Relaxed structures from a DFT study of BH3 adsorbed on Ir(211) precovered with 3.7 B per nm²

They can include metastable forms and reference structures, such as a clean host or a free molecule. Learned potentials proposed many of the starting structures, and made any amorphous part.

A slab (B5H3Ir72), relaxed in rev-vdW-DF2 with the first 36 atoms held:
80
Lattice="10.5678 0 0 -2.1136 10.3543 0 0 0 25" pbc="T T F"
Ir 9.511 0.863 6
Ir 7.397 2.589 6
Ir 5.284 4.314 6
Ir 3.17 6.04 6
Ir 1.057 7.766 6
Ir -1.057 9.492 6
Ir 3.523 0 6.788
Ir 1.409 1.726 6.788
Ir -0.705 3.451 6.788
Ir 7.75 5.177 6.788
Ir 5.636 6.903 6.788
Ir 3.523 8.629 6.788
Ir 5.988 0.863 7.575
Ir 3.875 2.589 7.575
Ir 1.761 4.314 7.575
Ir -0.352 6.04 7.575
Ir 8.102 7.766 7.575
Ir 5.988 9.492 7.575
Ir 0 0 8.363
Ir 8.454 1.726 8.363
Ir 6.341 3.451 8.363
Ir 4.227 5.177 8.363
Ir 2.114 6.903 8.363
Ir 0 8.629 8.363
Ir 2.466 0.863 9.151
Ir 0.352 2.589 9.151
Ir 8.806 4.314 9.151
Ir 6.693 6.04 9.151
Ir 4.579 7.766 9.151
Ir 2.466 9.492 9.151
Ir 7.045 0 9.938
Ir 4.932 1.726 9.938
Ir 2.818 3.451 9.938
Ir 0.705 5.177 9.938
Ir -1.409 6.903 9.938
Ir 7.045 8.629 9.938
Ir 9.492 0.841 10.704
Ir 7.381 2.57 10.703
Ir 5.266 4.291 10.693
Ir 3.155 6.018 10.7
Ir 1.04 7.743 10.697
Ir -1.069 9.466 10.682
Ir 1.381 1.696 11.462
Ir 9.828 3.412 11.494
Ir 7.731 5.151 11.467
Ir 5.614 6.878 11.46
Ir 3.487 8.591 11.487
Ir 1.392 10.326 11.462
Ir 5.983 0.851 12.239
Ir 1.754 4.3 12.237
Ir -0.368 6.029 12.242
Ir 5.984 9.487 12.236
Ir 3.874 2.588 12.254
Ir 8.103 7.778 12.262
Ir 0.019 0.015 13.121
Ir 6.353 3.5 13.147
Ir 0.003 8.683 13.145
Ir 4.286 5.194 13.16
Ir 2.167 6.962 13.207
Ir 8.52 1.763 13.258
Ir 2.441 0.842 13.773
Ir 0.402 2.602 13.815
Ir 8.812 4.356 13.824
Ir 6.686 6.043 13.783
Ir 4.633 7.783 13.818
Ir 2.46 9.539 13.823
B 0.547 7.266 14.55
Ir 4.916 10.323 14.549
Ir 4.85 1.699 14.553
B 6.882 2.082 14.562
Ir 2.818 3.362 14.558
Ir 0.691 5.158 14.601
B 2.779 5.427 14.551
Ir 9.087 6.878 14.557
Ir 7.045 8.591 14.561
B 9.237 0.365 14.817
H 9.659 0.788 15.977
B 7.788 9.799 16.259
H -1.591 9.828 16.436
H 7.03 9.568 17.171

A slab (B5H3Ir72), relaxed in rev-vdW-DF2 with the first 36 atoms held:
80
Lattice="10.5678 0 0 -2.1136 10.3543 0 0 0 25" pbc="T T F"
Ir 9.511 0.863 6
Ir 7.397 2.589 6
Ir 5.284 4.314 6
Ir 3.17 6.04 6
Ir 1.057 7.766 6
Ir -1.057 9.492 6
Ir 3.523 0 6.788
Ir 1.409 1.726 6.788
Ir -0.705 3.451 6.788
Ir 7.75 5.177 6.788
Ir 5.636 6.903 6.788
Ir 3.523 8.629 6.788
Ir 5.988 0.863 7.575
Ir 3.875 2.589 7.575
Ir 1.761 4.314 7.575
Ir -0.352 6.04 7.575
Ir 8.102 7.766 7.575
Ir 5.988 9.492 7.575
Ir 0 0 8.363
Ir 8.454 1.726 8.363
Ir 6.341 3.451 8.363
Ir 4.227 5.177 8.363
Ir 2.114 6.903 8.363
Ir 0 8.629 8.363
Ir 2.466 0.863 9.151
Ir 0.352 2.589 9.151
Ir 8.806 4.314 9.151
Ir 6.693 6.04 9.151
Ir 4.579 7.766 9.151
Ir 2.466 9.492 9.151
Ir 7.045 0 9.938
Ir 4.932 1.726 9.938
Ir 2.818 3.451 9.938
Ir 0.705 5.177 9.938
Ir -1.409 6.903 9.938
Ir 7.045 8.629 9.938
Ir 9.496 0.84 10.699
Ir 7.382 2.567 10.697
Ir 5.266 4.293 10.692
Ir 3.152 6.02 10.697
Ir 1.038 7.747 10.699
Ir -1.071 9.474 10.689
Ir 1.394 1.711 11.472
Ir 9.839 3.414 11.487
Ir 7.73 5.152 11.461
Ir 5.616 6.879 11.461
Ir 3.491 8.597 11.487
Ir 1.397 10.337 11.472
Ir -0.359 6.025 12.239
Ir 5.975 9.482 12.239
Ir 5.964 0.864 12.265
Ir 3.872 2.585 12.262
Ir 1.768 4.29 12.265
Ir 8.105 7.769 12.253
Ir 6.335 3.499 13.143
Ir 4.275 5.181 13.143
Ir 0.058 0.018 13.15
Ir 8.508 1.784 13.198
Ir 2.16 6.968 13.198
Ir 0.006 8.689 13.15
Ir 0.362 2.621 13.807
Ir 8.809 4.361 13.823
Ir 6.68 6.024 13.771
Ir 4.625 7.778 13.823
Ir 2.495 9.507 13.807
Ir 2.443 0.835 13.853
B 6.927 2.088 14.534
B 2.774 5.479 14.534
B 9.139 0.254 14.559
Ir 4.898 1.681 14.638
Ir 2.781 3.41 14.638
Ir 0.665 5.185 14.602
Ir 9.071 6.884 14.555
B 0.534 7.279 14.559
Ir 7.045 8.539 14.555
Ir 4.947 10.317 14.602
B 3.059 1.589 15.801
H 4.55 1.484 16.247
H 2.662 3.03 16.248
H 2.628 1.062 16.791

A slab (B5H3Ir72), relaxed in rev-vdW-DF2 with the first 36 atoms held:
80
Lattice="10.5678 0 0 -2.1136 10.3543 0 0 0 25" pbc="T T F"
Ir 9.511 0.863 6
Ir 7.397 2.589 6
Ir 5.284 4.314 6
Ir 3.17 6.04 6
Ir 1.057 7.766 6
Ir -1.057 9.492 6
Ir 3.523 0 6.788
Ir 1.409 1.726 6.788
Ir -0.705 3.451 6.788
Ir 7.75 5.177 6.788
Ir 5.636 6.903 6.788
Ir 3.523 8.629 6.788
Ir 5.988 0.863 7.575
Ir 3.875 2.589 7.575
Ir 1.761 4.314 7.575
Ir -0.352 6.04 7.575
Ir 8.102 7.766 7.575
Ir 5.988 9.492 7.575
Ir 0 0 8.363
Ir 8.454 1.726 8.363
Ir 6.341 3.451 8.363
Ir 4.227 5.177 8.363
Ir 2.114 6.903 8.363
Ir 0 8.629 8.363
Ir 2.466 0.863 9.151
Ir 0.352 2.589 9.151
Ir 8.806 4.314 9.151
Ir 6.693 6.04 9.151
Ir 4.579 7.766 9.151
Ir 2.466 9.492 9.151
Ir 7.045 0 9.938
Ir 4.932 1.726 9.938
Ir 2.818 3.451 9.938
Ir 0.705 5.177 9.938
Ir -1.409 6.903 9.938
Ir 7.045 8.629 9.938
Ir 9.496 0.84 10.702
Ir 7.378 2.569 10.702
Ir 5.263 4.296 10.699
Ir 3.161 6.013 10.694
Ir 1.032 7.751 10.694
Ir -1.07 9.467 10.699
Ir 1.387 1.7 11.461
Ir 9.83 3.411 11.484
Ir 7.729 5.151 11.461
Ir 5.617 6.876 11.466
Ir 3.485 8.583 11.486
Ir 1.387 10.33 11.466
Ir 5.976 0.851 12.236
Ir 1.759 4.307 12.232
Ir -0.359 6.036 12.232
Ir 5.979 9.477 12.236
Ir 3.873 2.6 12.264
Ir 8.113 7.766 12.264
Ir 2.137 6.932 13.131
Ir 0.055 0.008 13.154
Ir 8.508 1.792 13.222
Ir 6.338 3.507 13.153
Ir 4.243 5.208 13.203
Ir 0.027 8.65 13.204
Ir 2.453 0.845 13.78
Ir 0.405 2.607 13.813
Ir 8.814 4.37 13.813
Ir 6.678 6.024 13.78
Ir 4.611 7.78 13.811
Ir 2.473 9.525 13.811
B 9.117 0.246 14.549
B 6.872 2.079 14.549
Ir 2.812 3.404 14.534
Ir 9.113 6.888 14.535
Ir 4.843 1.707 14.559
Ir 0.685 5.153 14.575
Ir 7.044 8.538 14.559
Ir 4.913 10.332 14.601
B 2.807 5.583 14.796
B 0.681 7.319 14.797
H 2.991 6.334 15.912
H 1.377 7.649 15.914
B 1.634 6.315 16.076
H 1.455 6.093 17.238

A slab (B5H3Ir72), relaxed in rev-vdW-DF2 with the first 36 atoms held:
80
Lattice="10.5678 0 0 -2.1136 10.3543 0 0 0 25" pbc="T T F"
Ir 9.511 0.863 6
Ir 7.397 2.589 6
Ir 5.284 4.314 6
Ir 3.17 6.04 6
Ir 1.057 7.766 6
Ir -1.057 9.492 6
Ir 3.523 0 6.788
Ir 1.409 1.726 6.788
Ir -0.705 3.451 6.788
Ir 7.75 5.177 6.788
Ir 5.636 6.903 6.788
Ir 3.523 8.629 6.788
Ir 5.988 0.863 7.575
Ir 3.875 2.589 7.575
Ir 1.761 4.314 7.575
Ir -0.352 6.04 7.575
Ir 8.102 7.766 7.575
Ir 5.988 9.492 7.575
Ir 0 0 8.363
Ir 8.454 1.726 8.363
Ir 6.341 3.451 8.363
Ir 4.227 5.177 8.363
Ir 2.114 6.903 8.363
Ir 0 8.629 8.363
Ir 2.466 0.863 9.151
Ir 0.352 2.589 9.151
Ir 8.806 4.314 9.151
Ir 6.693 6.04 9.151
Ir 4.579 7.766 9.151
Ir 2.466 9.492 9.151
Ir 7.045 0 9.938
Ir 4.932 1.726 9.938
Ir 2.818 3.451 9.938
Ir 0.705 5.177 9.938
Ir -1.409 6.903 9.938
Ir 7.045 8.629 9.938
Ir 9.507 0.857 10.683
Ir 7.376 2.57 10.694
Ir 5.268 4.295 10.684
Ir 3.155 6.021 10.71
Ir 1.041 7.746 10.707
Ir -1.073 9.469 10.686
Ir 1.385 1.701 11.458
Ir 9.826 3.416 11.487
Ir 7.728 5.153 11.462
Ir 5.603 6.889 11.473
Ir 3.502 8.594 11.503
Ir 1.392 10.324 11.465
Ir 5.978 0.849 12.239
Ir 1.751 4.303 12.238
Ir -0.359 6.031 12.246
Ir 8.091 7.765 12.249
Ir 5.991 9.495 12.228
Ir 3.872 2.599 12.255
Ir 0.058 0.008 13.14
Ir 6.339 3.507 13.144
Ir 4.25 5.177 13.134
Ir 0.006 8.673 13.146
Ir 8.499 1.792 13.185
Ir 2.167 6.94 13.294
Ir 2.453 0.845 13.775
Ir 0.399 2.585 13.814
Ir 8.787 4.361 13.821
Ir 6.674 6.011 13.768
Ir 2.453 9.574 13.828
Ir 4.611 7.758 13.943
B 9.13 0.271 14.52
Ir 2.794 3.394 14.527
B 0.494 7.218 14.548
Ir 7.045 0.03 14.621
Ir 4.843 1.731 14.556
B 6.878 2.11 14.559
Ir 0.663 5.092 14.565
Ir 9.058 6.878 14.567
Ir 7.072 8.553 14.591
B 2.866 5.482 14.808
B 3.084 7.249 15.278
H 5.34 8.546 15.395
H 3.246 6.033 15.915
H 2.643 7.85 16.222

A slab (B5H3Ir72), relaxed in rev-vdW-DF2 with the first 36 atoms held:
80
Lattice="10.5678 0 0 -2.1136 10.3543 0 0 0 25" pbc="T T F"
Ir 9.511 0.863 6
Ir 7.397 2.589 6
Ir 5.284 4.314 6
Ir 3.17 6.04 6
Ir 1.057 7.766 6
Ir -1.057 9.492 6
Ir 3.523 0 6.788
Ir 1.409 1.726 6.788
Ir -0.705 3.451 6.788
Ir 7.75 5.177 6.788
Ir 5.636 6.903 6.788
Ir 3.523 8.629 6.788
Ir 5.988 0.863 7.575
Ir 3.875 2.589 7.575
Ir 1.761 4.314 7.575
Ir -0.352 6.04 7.575
Ir 8.102 7.766 7.575
Ir 5.988 9.492 7.575
Ir 0 0 8.363
Ir 8.454 1.726 8.363
Ir 6.341 3.451 8.363
Ir 4.227 5.177 8.363
Ir 2.114 6.903 8.363
Ir 0 8.629 8.363
Ir 2.466 0.863 9.151
Ir 0.352 2.589 9.151
Ir 8.806 4.314 9.151
Ir 6.693 6.04 9.151
Ir 4.579 7.766 9.151
Ir 2.466 9.492 9.151
Ir 7.045 0 9.938
Ir 4.932 1.726 9.938
Ir 2.818 3.451 9.938
Ir 0.705 5.177 9.938
Ir -1.409 6.903 9.938
Ir 7.045 8.629 9.938
Ir 9.496 0.84 10.702
Ir 7.378 2.57 10.702
Ir 5.263 4.297 10.699
Ir 3.161 6.013 10.694
Ir 1.032 7.751 10.694
Ir -1.07 9.468 10.699
Ir 1.387 1.7 11.462
Ir 9.831 3.411 11.484
Ir 7.729 5.151 11.462
Ir 5.617 6.877 11.466
Ir 3.486 8.584 11.487
Ir 1.387 10.33 11.466
Ir 5.976 0.852 12.236
Ir 1.759 4.308 12.232
Ir -0.359 6.037 12.232
Ir 5.98 9.478 12.236
Ir 3.873 2.6 12.264
Ir 8.114 7.766 12.264
Ir 2.139 6.934 13.133
Ir 0.056 0.009 13.154
Ir 8.509 1.792 13.222
Ir 6.338 3.508 13.154
Ir 4.244 5.209 13.203
Ir 0.028 8.651 13.203
Ir 2.454 0.845 13.78
Ir 0.407 2.607 13.814
Ir 8.814 4.372 13.814
Ir 6.678 6.025 13.78
Ir 4.613 7.781 13.811
Ir 2.474 9.527 13.811
B 9.118 0.246 14.549
B 6.872 2.08 14.549
Ir 2.813 3.405 14.535
Ir 9.114 6.888 14.535
Ir 4.843 1.709 14.559
Ir 0.684 5.153 14.574
Ir 7.046 8.538 14.559
Ir 4.914 10.333 14.601
B 2.809 5.584 14.796
B 0.681 7.321 14.797
H 2.989 6.33 15.914
H 1.375 7.646 15.915
B 1.631 6.312 16.076
H 1.453 6.093 17.238
